Calculated properties

w-AlN, N vacancy neighboring Sc incorporated on the Al sublattice, charge +2, spin 1/2, about Cs symmetry, nucleus: Al with 4 N at 1.86 to 1.91 Å, 6.17 Å from the atom with the most spin, mean of 2 alike
functional: PBEsol on HSE06 geometries
quadrupole coupling constant CQ(²⁷Al): -3.41 MHz
integrated spin magnetization in the atom's Voronoi volume: 0.003 electrons

alpha-Al2O3 in R-3c, Ga on Al's site next to La on Al's site, charge +1, spin 1/2, about C1 symmetry, nucleus: Al with 6 O at 1.85 to 1.98 Å, 1.87 Å from the atom with the most spin
functional: PBEsol on HSE06 geometries
quadrupole coupling constant CQ(²⁷Al): -2.62 MHz
integrated spin magnetization in the atom's Voronoi volume: -0.004 electrons